Y12Cu5In (Immm, #71)
functional: r2SCAN meta-GGA
ε2 at 0.5 eV excluding the intraband (Drude) term: 69
ε2 at 0.75 eV excluding the intraband (Drude) term: 50
ε2 at 1 eV excluding the intraband (Drude) term: 36
ε2 at 1.25 eV excluding the intraband (Drude) term: 31
ε2 at 1.5 eV excluding the intraband (Drude) term: 25
ε2 at 2 eV excluding the intraband (Drude) term: 15

C9H7FO2S (P-1, #2)
functional: r2SCAN+rVV10
bulk modulus B: 13 GPa